DFT results

Cd8S3O2SeTe2 [Pmm2] by DFT-PBEsol (remark: doubtful: the cell and its end members may not have kept one structure) => energy of mixing from Cd8S5SeTe2 and Cd8O5SeTe2 in the Pmm2 structure 44.80 meV/atom